PET-MAD-S 1.6 (machine-learned potential) predicts that Bi₂In₆PSb₃ (Cm, No. 8) (+3% uniaxial deformation along [001]) has a V/N of 35 Å3/atom. MACE-MPA-0 (machine-learned potential) gives Mo2RhNi (Pmmn) (+1.5% biaxial strain in the (001) plane) a V/N of 14 Å3/atom.